Calculated properties

Compound, Case, Method, Remark, "Shortest chlorine–tungsten distance, from the molecule to the surface [Å]", "Shortest oxygen–tungsten distance, from the molecule to the surface [Å]", "Shortest molybdenum–tungsten distance, from the molecule to the surface [Å]", Mo height of the precursor above the pristine layer's top heavy atom [Å], net QTAIM (Bader) charge of the adsorbed species [e]
bare W(110) surface, "MoOCl4 adsorbed on a full inhibitor layer of (dimethylamino)trimethylsilane (bound by SiMe3(NMe2) → SiC5H14N* + ½ H2; 2.0 per nm²), 1.48 nm² surface unit cell", r2SCAN+rVV10, "the inhibitors move aside, over an unknown barrier", 2.44, 1.85, 2.59, -2.6, -2.25